DFT results

DFT-PBE predicts that TaSiC$_2$ [No. 156] (+1.5% biaxial strain in (0001), no Poisson relaxation) has a strain-induced change in total energy of 7.056 meV per atom and a ⟨σ$_∥$⟩ (tension positive) of 6.635 GPa.

DFT-PBE predicts that ZnSiN$_2$ [No. 166] (shear strain of +1.8% between the [0001] and [11$\bar{2}$0] directions) has a calculated lowest direct band-gap energy E$_{dir}$ of 2.604 eV.

DFT-PBEsol gives AlIn$_2$N$_2$As [No. 44] an electronic density of states near the Fermi level (within about 0.2 eV) of 0.038 states/eV per atom, a G$_H$ of 47.20 GPa, an E$_{VRH}$ of 123.8 GPa, a Poisson's ratio (Voigt–Reuss–Hill average) of 0.311, an estimated Vickers hardness (empirical correlation) of 7.127 GPa and a v$_L$ (polycrystal) of 5.445 km s⁻¹.

DFT-PBE predicts that Hf3ZrC2N2 [C2/m] (+1.2% biaxial strain in the (001) plane) has a unit-cell edge length a of 10.94 Å, a b-axis length of 3.300 Å, a cell parameter along the c axis of 5.612 Å, a density of 11.30 g/cc, a ⟨d$_{NN}$⟩ of 2.290 Å and a shortest Zr–X distance (X in the first shell) of 2.322 Å.

DFT-PBEsol predicts that Mo$_2$TaN$_3$ [No. 187] (-1% strain applied along the [0001] axis) has an electronic density of states near the Fermi level (within about 0.4 eV) of 0.398 states/eV per atom, a strain-induced change in total energy of 2.166 meV per atom and a uniaxial stress σ (positive in tension) of -7.219 GPa.

DFT-PBE predicts that Rh$_2$Fe$_3$Ca$_8$ [No. 221] has a cell volume per atom of 27.1 Å³/atom.

DFT-PBEsol predicts that a sheet of GaS (+3% biaxial strain in its plane) has an E$_{vac}$ − E$_{CBM}$ of 4.29 eV.

MACE-MPA-0 (machine-learned potential) gives InCuPd [No. 156] a cell volume per atom of 16.2 Å³/atom.

PBE+D3(BJ) gives AlGaLaSb$_3$ [No. 156] (lattice fixed to that of InGaAlSb$_3$) (remark: doubtful) an electronic density of states near the Fermi level (within about 0.2 eV) of 0.029 states/eV per atom.

SevenNet-0 (machine-learned potential) gives HfGe$_4$SiN$_8$ [No. 160] (ε$_{biax}$ = -0.8% in the (10$\bar{1}$0) plane) a cell volume per atom of 10.5 Å³/atom.

DFT-PBEsol gives YSc$_2$BAs$_4$ [No. 47] (at 5 GPa) an electronic density of states near the Fermi level (within about 0.2 eV) of 0.402 states/eV per atom.

DFT-r2SCAN predicts that Li5AgO2S [P4/mmm] (-1.5% uniaxial strain along [100]) has a calculated lowest direct band-gap energy E$_{dir}$ of 2.939 eV.

DFT-PBE gives HfNbO4 [P4/mmm] a cell volume per atom of 10.7 Å³/atom.

DFT-PBEsol gives Ni$_2$PdPtSi$_4$ [No. 6] (ε$_{biax}$ = -1.6% in the (001) plane) an electronic density of states near the Fermi level (within about 0.2 eV) of 0.273 states/eV per atom, a strain-induced change in total energy of 6.499 meV per atom and a ⟨σ$_∥$⟩ (tension positive) of -4.902 GPa.

DFT-PBE predicts that TiHfCN [No. 156] has a density of 9.438 g/cc, a ⟨d$_{NN}$⟩ of 2.209 Å, a unit-cell edge length a of 3.102 Å, a cell parameter along the c axis of 5.328 Å and an avg. NN distance at the Ti site (6 neighbors) of 2.198 Å.

DFT-PBE gives Te$_2$SO$_9$ [No. 65] (at 8 GPa) a unit-cell edge length a of 6.961 Å, a b-axis length of 11.77 Å, a cell parameter along the c axis of 3.722 Å, a density of 4.697 g/cc, a ⟨d$_{NN}$⟩ of 1.772 Å and a shortest Te–X distance (X in the first shell) of 1.861 Å.